Simulation summary

HfZrO4 (Pc, no. 7), aluminum–titanium defect pair (Al_Zr–Ti_Hf), polar orthorhombic phase, Hf and Zr in alternate (001) planes, charge 0, spin 1/2, about C1 symmetry, nucleus: Zr with 7 O at 2.03 to 2.46 Å, 2.46 Å from the atom with the most spin; hybrid DFT (HSE06) (remark: a lower, rearranged state exists); quadrupole coupling eQVzz/h of ⁹¹Zr -36.6 MHz; field-gradient asymmetry η 0.50; net spin on the atom (in its Voronoi cell) -0.007 electrons; net s spin on the atom (in its PAW sphere) -0.001 electrons; net d spin on the atom (in its PAW sphere) -0.005 electrons
monoclinic ZrO2 (P2_1/c, no. 14), scandium–vacancy defect pair (Sc_Zr–V_O), charge +2, spin 1/2, on the O site with 3 Zr at a mean 2.09 Å, about C1 symmetry, nucleus: Zr with 7 O at 2.04 to 2.28 Å, 4.66 Å from the atom with the most spin; DD-PBE0 on HSE06 geometries; quadrupole coupling eQVzz/h of ⁹¹Zr -25.3 MHz; net spin on the atom (in its Voronoi cell) 0.002 electrons